Calculated properties

At the optB88-vdW//rev-vdW-DF2 level, bond scission in Al(CH₃)₂Cl* to give Al(CH₃)Cl* and CH₃* on Al-terminated Al₃Ta(110) with a pre-existing Br adlayer of 7.2 atoms per nm² (cell cross-section 1.4 nm^2) (remark: the same calculation in rev-vdW-DF2 missed its lab check on clean surfaces' barriers; the barrier may be far too high, as the path may not begin at the reactant's lowest pose; the surface itself rearranges; counts from the reactant's rearranged layer; the top may be too high, as its layer is in a higher form than the reactant's; may include a further rebuilding of the surface) shows a TS energy vs. gas-phase reactant of 0.67 eV.
According to HSE06 ΔSCF on r²SCAN+rVV10 geometries, an Al atom (in C6H14AlO2; bonded to 2 O, and to 3 O of the surface) of the adsorbed product of the step O-H* + Al(OiPr)3 → O-Al(OiPr)2* + iPrOH on hydroxylated α-Al2O3(0001), with 15.3 bridging OH per nm² (coverage 0.73 per nm²) (remark: its lab check passed, but had no case like this; its calibration, in a metal, may not carry over; the product may have lower forms) has an Al 2p3/2 binding energy (referenced to the vacuum level of the adsorbate-free surface, calibrated to one measured line) of 77.83 eV.
At the HSE06 hybrid DFT level, an O vacancy with extra NH, near the a-Al₂O₃/a-SiO₂ interface (1.2 Å from interface 1 on the amorphous Al₂O₃ side) (remark: one site in one model) shows an integrated spin density in charge state 0 of 0.00 Bohr magnetons.
At the HSE06 hybrid DFT level, the C–Ti complex (Cᵢ–Ti_Si) in 4H-SiC (charge-state-specific ground-state geometry) (remark: not checked against measurements) shows a ΔV_rel (q = +2, E_F = E_V) of 14.3 Å³, a relaxation volume at charge +2, Fermi level at the bottom of the conduction band of 15.1 Å³, a ∂E^f/∂ε_biax, (001) plane, tensile ε > 0, q = +2, E_F = VBM of -613 meV/%, a rate of change of the formation energy with uniaxial-stress tensile strain along [100], q = +2, Fermi energy at the valence band edge, lowest value over orientations of -261 meV/% and a max. dE_f/dε over orientations (uniaxial stress ∥ [100], tensile ε > 0, q = +2, E_F = E_VBM) of -205 meV/%.
At the r2SCAN meta-GGA level, CuPd (Pm3̄m, cubic) shows a net Bader charge of Pd on the site with 8 Cu and 6 Pd nearest neighbors of -0.25 e and a net Bader charge of Cu on the site with 8 Pd and 6 Cu nearest neighbors of 0.25 e.
According to r²SCAN+rVV10, the band of the antisymmetric C-H stretch of CH2 bonded to C and N (one mode per cell) at the reacting site after the step O-H* + SiMe3(NEt2) → O-SiMe2(NEt2)* + CH4 on low-cristobalite SiO₂(101) (single-silanol coverage: 4.9 nm⁻²) (supercell cross-section 1.6 nm²) (remark: such values missed their lab check in r2SCAN+rVV10; the product may have lower forms) has an ω_harm of 3064 cm-1, an anharmonic wavenumber estimated from a Morse potential of 2935 cm-1 and a harmonic freq. (deuterated, H → D) of 2272 cm-1.
At the LC-ωPBE-D3(BJ)/SMD//B3LYP-D4 level, hydrolysis of Si(C₂H₅)(CH₃)₂-OSiH₃ at the Si-O bond by H2O in water (cluster model of a silylated oxide or low-k film) (direct reaction in pure water with 3 more waters included explicitly, no intermediate adduct) (remark: this method missed its lab check) shows a Gibbs free energy of association of the separated reactants into the reactant complex at 25 °C of 20.2 kJ mol⁻¹, a Gibbs energy of the transition state relative to the separated reactants (Si-O forms and Si-O breaks, 25 °C) of 137.2 kJ/mol and a ΔG of the product complex vs. separated reactants (25 °C) of 29.2 kJ mol⁻¹.
At the RPBE//rev-vdW-DF2 level, the dissociation of adsorbed BH₃ into adsorbed BH₂ and H on Mo(110) with 2.3 preadsorbed Cp ligands per nm² (cell cross-section 1.75 nm^2) (remark: the barrier may be too high, as the path starts above the reactants' lowest state; the clean surface's cell may differ in width) shows a change in apparent activation energy relative to the clean surface, both measured from the gas phase of 0.22 eV.
At the HSE06 hybrid DFT level, Ta replacing Ti in rhombohedral BaTiO₃ (remark: spin-orbit coupling matters here, and is left out; less sure for a partly filled d or f shell; the host's gap is unsure; this method missed its lab check) shows a transition level ε(0/+) measured from the VBM of 3.43 eV and a transition level ε(0/+) measured down from the CBM of 0.73 eV.
At the DFT (PBEsol) level, a lone Sb adatom at a square-microfaceted A step on Pd(111) shows a nearest-neighbor Pd distance at the step foot of 2.59 Å, an AIM atomic charge at the step's foot of 0.62 e and an unsigned Hirshfeld atomic spin moment at the foot of the step of 0.00 Bohr magnetons.
At the r2SCAN meta-GGA level, an O atom (bonded to 3 Ga and 1 Zn; 2.70 Å from the defect) at interstitial H (charge +1; as a hydroxyl; nearest metals Ga at 2.4 Å, Zn at 2.6 Å, Zn at 2.6 Å, Ga at 2.8 Å and Zn at 3.1 Å) in amorphous In-Ga-Zn oxide (In:Ga:Zn = 1:3:6) (remark: such values missed their lab check; a learned potential made the glass) shows a ¹⁷O NMR quadrupolar coupling parameter C_Q of 3.03 MHz and an EFG asymmetry parameter η of 0.30.
At the r²SCAN on r²SCAN+rVV10 geometries level, an N atom (in C2H8N, which has no bond to the surface; bonded to 2 H and 2 C; donating 2 H bonds to O) of reacted HNMe2 (turned into C2H8N (with H from the slab, with no bond to the surface)) on AlN(0001) with 75% OH and 25% H₂O on the top-layer Al sites (adsorbed at an areal density of 1.00/nm²) (remark: the slab has an unscreened polarization field; the surface is metastable, as it has a lower form; other products may be lower) shows a Bader charge on N in the ground state of -1.21 e, a final-state partial charge on N from Bader analysis, including the charge of the core hole of -1.23 e and an extra electrons in the adsorbate's Bader volumes with the core hole relative to the ground state (overestimate of charge transfer) of 0.15.
At the r2SCAN meta-GGA level, an O vacancy near the interface of amorphous La2O3 on amorphous SiO2 (6.0 Å into the amorphous SiO2 from interface 1, at a site bonded to 2 Si) (remark: one site in one model; one charge is only metastable; the same calculation in HSE06 missed its lab check) shows a thermodynamic charge-state transition energy (+2/+1) measured from the valence band top of amorphous La₂O₃ of -0.11 eV, a thermodynamic charge-state transition energy (+2/0) measured from the valence band top of amorphous La₂O₃ of -0.38 eV, a thermodynamic charge-state transition energy (+1/0) measured from the valence band top of amorphous La₂O₃ of -0.64 eV, a thermodynamic charge-state transition energy (0/-1) measured from the valence band top of amorphous La₂O₃ of 5.34 eV and a thermodynamic charge-state transition energy (0/-2) measured from the valence band top of amorphous La₂O₃ of 4.48 eV.
At the optB88-vdW//rev-vdW-DF2 level, the reaction (CH3)2NNH2* → N(CH3)2* + NH2* on Ir(111) precovered with 1.9 hfac per nm² (1.61 nm² cell, hfac: hexafluoroacetylacetonate) (remark: the same calculation in rev-vdW-DF2 missed its lab check on clean surfaces' barriers) shows an intrinsic activation energy of the surface step, from the adsorbed reactant of 0.30 eV.
At the r2SCAN meta-GGA level, Ge in solid solution in MoP (P6̄m2, hexagonal) (element-rich limits at μ_i = μ_i(pure element) or where a vacancy formation energy reaches zero, other compounds neglected) (remark: this method missed its lab check; this route is in doubt) shows an activation energy for Mo-vacancy-mediated diffusion at equilibrium under Mo-rich conditions, referenced to the most stable site of 10.17 eV and a Q (V_Mo mechanism, equilibrium, P-rich, from the most stable site) of 5.93 eV.
At the optB88-vdW//rev-vdW-DF2 level, the surface reaction cyclo[C(CH₂CH₃)CH₂CH₂CH₂CH](ads) → cyclo[C(CH₂CH₃)CH₂CH₂CHCH](ads) + H(ads) on Rh(100) (remark: the same calculation in rev-vdW-DF2 missed its lab check) shows an intrinsic activation energy of the surface step, from the adsorbed reactant of 0.34 eV and a TS energy vs. gas-phase reactant of -1.28 eV.
At the r²SCAN+rVV10//rev-vdW-DF2 level, gaseous CuC3F5O2 in the saturated vapor over solid Cu4(C3F5O2)4 (C3F5O2 has SMILES O=C([O-])C(F)(F)C(F)(F)F) (P1̄ molecular crystal, primitive cell of 2 formula units, disorder represented by an ordered model) (remark: the same calculation in rev-vdW-DF2 missed its lab check on differences between like compounds; melting and decomposition are ignored; the crystal's bond lengths may be wrong, to judge by measurements; a very soft mode may overstate the entropy and pressure) shows a mol. frac. at temp. where VP is 1 Torr of 3.8e-11.
According to rev-vdW-DF2, an ordered monolayer of the alcohol C10H5F17O (R-OH → RO* + H*, R = 1H,1H,2H,2H-perfluorodecyl, H* on a surface anion) on clean TiO₂ anatase (101) (surface density 3.45 molecules per nm², 2 in each cell) (remark: this kind of calculation missed its lab check; such tilts were far too large; protons moved, so the layer isn't quite the equation's product) has an avg. tail tilt vs. surface normal of 30.5 degrees.
At the r²SCAN+rVV10 level, a free-standing (001) slab of monoclinic (P21/c) ZrO₂ with 6 cation layers (2×1 cell, bare, 2 In on Zr sites and 1 O vacancy per 54 Å² cell, dopants in the outermost cation layer) (remark: not checked against measurements; the k-mesh can miss a band edge) shows a depth of the valence band maximum below the vacuum level of the face near the dopants of 7.50 eV, a VBM depth below the far-side vacuum level of 8.04 eV, an EA (surface nearest the dopants) of 4.24 eV, a far-side electron affinity of 4.79 eV and a calculated E_g (counting any surface states) of 3.26 eV.
According to r2SCAN meta-GGA, a Ga atom (bonded to 4 O; 3.96 Å from the defect) at an O vacancy (charge 0; the missing O was bonded to 2 In and 1 Zn; nearest metals In at 1.7 Å, In at 1.9 Å, Zn at 2.0 Å, Zn at 2.9 Å and Ga at 3.6 Å) in a-In–Ga–Zn–O with cation ratio In:Ga:Zn = 2:1:2 (remark: not checked against measurements; a learned potential made the glass; with the core hole its sign may differ) has a ΔE_B(Ga 1s, initial state) with respect to the pristine-film Ga average of -0.08 eV and a Ga 1s BE shift (initial state only, same atom, defective minus pristine) of 0.01 eV.
At the r2SCAN meta-GGA level, an O atom (bonded to 2 In and 1 Ga; to 3 In and 1 Ga without the defect; 3.36 Å from the defect) at interstitial H (charge +1; as a hydroxyl; nearest metals In at 2.7 Å, In at 2.7 Å, In at 2.8 Å, In at 2.9 Å and In at 3.0 Å) in amorphous In-Ga oxide (In:Ga = 3:1) (remark: such values missed their lab check; a learned potential made the glass; includes a lasting rearrangement of the glass) shows a ¹⁷O NMR quadrupolar coupling parameter C_Q of 3.65 MHz and an EFG asymmetry parameter η of 0.78.
According to rev-vdW-DF2, an AbbA BccB Ga₂SeTe homobilayer of GaSe-type layers, sequence Te-Ga-Ga-Se / Se-Ga-Ga-Te from the bottom up (stacking written from the bottom layer up, anion sites capitalized) (remark: not checked against measurements) has a potential step ΔV (upper minus lower vacuum) of -13.7 mV, an interlayer shear mode frequency in the rigid-layer approximation of 13.5 cm-1, an ω_LBM (rigid layers) of 23.1 cm-1 and a mean on-site electrostatic potential of the top layer with respect to that of the bottom layer of -15.9 mV.
At the CCSD(T)//ωB97X-D3(BJ) level, the gas-phase dissociative ionization e⁻ + MoOCl(OiPr) → MoOCl + OiPr⁺ (rearranged) + 2 e⁻ (remark: not checked against measurements; some of this molecule's thresholds have a large triples correction) shows a thermochemical onset at 0 K of 9.95 eV.
At the r²SCAN+rVV10 level, one triplet O2 molecule in Ta₃N₅ (amorphous) (most stable site in a single supercell, center 2.32 Å from the nearest unperturbed host atom, shortest guest–host distance d(O–Ta) = 2.23 Å) (remark: not checked against measurements; a learned potential made the glass; bonds of the glass change; the search can miss sites where the gas takes an electron or reacts; for the intact gas, which may also react with the glass; the gas is partly an ion, which semilocal DFT favours; some of the gas's spin passes to the glass) shows an energy of solution from the gas phase (negative if energetically favourable) of -0.04 eV and a ZPE correction to E_sol of 0.06 eV.